Simulation summary

According to HSE, substitutional As on the P site (As$_{\mathrm{P}}$) in SrYPt$_{2}$P$_{2}$ (P-3m1) (1 in 8) has a N(E) within ~0.4 eV of E$_{F}$ of 0.208 states/eV per atom.
According to GGA-PBEsol, a neutral Te monovacancy (V$_{\mathrm{Te}}$) in HfPTe (C2/m) (30-atom cell, from the pure elements) has a formation energy E$_{f}$ of 2.88 eV.
According to r²SCAN, Sc$_{5}$AuAl$_{4}$(101) (P4/mmm) (9.9 Å film) has a theoretical band gap of 0.00 eV.
At the r²SCAN level, substitutional Sc on the Mo site (Sc$_{\mathrm{Mo}}$) in rhombohedral MoB$_{2}$ (1 in 8) shows a unit-cell edge length a of 3.019 Å, a unit cell dimension c of 21.09 Å, a mean dopant–neighbour distance over the 10 closest atoms of 2.385 Å and a change in cell volume per atom of 1.488 %.
At the HSE level, PdAu$_{6}$Al (Fmmm) shows a volume per atom of 16.8 Å³/atom.
According to DFT-LDA, a neutral Al-on-vanadium antisite (Al$_{\mathrm{V}}$) (site 2 of 2) in ordered V$_{2}$In$_{0.5}$Al$_{0.5}$C (P-6m2) (32-atom cell, from the pure elements) (remark: doubtful: it includes the strain energy of another functional's geometry) has a formation energy E$_{f}$ of 1.31 eV.
At the GGA-PBEsol level, Ti$_{5}$In$_{2}$Sb(100) (I4/mmm) (6.2 Å film) shows a theoretical band gap of 0.00 eV.
At the HSE level, Mg$_{3}$RhCu$_{2}$In$_{3}$ (P-62m) (remark: doubtful) shows a N(E) within ~0.2 eV of E$_{F}$ of 0.326 states/eV per atom.
At the TASK level, a neutral O vacancy (site 3 of 3) in La2NiPtO6 (P21/c) (40-atom cell) shows a total spin magnetic moment of the cell of 7.999 μ_B and a maximum local spin moment of 1.626 μ_B.
At the HSE level, a (110)-oriented film of GdPtSi (about 7 Å thick, with Au for the outermost Pt) shows a work function Φ of 3.88 eV.
At the GGA-PBEsol level, Mn$_{2}$NbGe (Ama2) shows a ρ$_{calc}$ of 8.867 g/cm³, a mean NN distance of 2.380 Å, a unit-cell edge length a of 4.713 Å, a cell length b of 6.590 Å, a unit cell dimension c of 6.642 Å and a mean Mn–neighbor distance (14 nearest neighbors) of 2.726 Å.
At the GGA-PBEsol level, substitutional Cu on the Co site (Cu$_{\mathrm{Co}}$) (site 3 of 3) in Co$_{5}$Pd (P4/mmm) (20% Cu) shows a N(E) within ~0.4 eV of E$_{F}$ of 0.933 states/eV per atom, a spin polarization near the Fermi level of -61.15 %, a total spin magnetic moment of the cell of 6.937 μ_B and a maximum local spin moment of 1.790 μ_B.
According to GGA-PBEsol, FeCoNi$_{3}$(001) (Cmcm) (3.5 Å film) has a surface formation energy of 2.71 J/m2.
According to MACE-MPA-0 (machine-learned potential), a neutral Mg vacancy (4-fold site) in SrMg2Sn2 (P4/nmm) (30-atom cell, from the pure elements) has a formation energy E$_{f}$ of 1.27 eV.
At the GGA-PBEsol level, a neutral Pt-on-Ge antisite in Ti3Pt3Ge2Si (Imm2) (36-atom cell) (remark: doubtful: the moment doesn't fit the electron count, so bands are partly filled on this k-mesh) shows a total spin magnetic moment of the cell of 0.746 μ_B and a maximum local spin moment of 0.097 μ_B.
According to GGA-PBEsol, substitutional Bi on the Ti site (Bi$_{\mathrm{Ti}}$) in Sr$_{3}$Ti$_{2}$RhO$_{9}$ (P-3m1) (1 in 6) has a substitution energy E$_{sub}$ of 8.30 eV.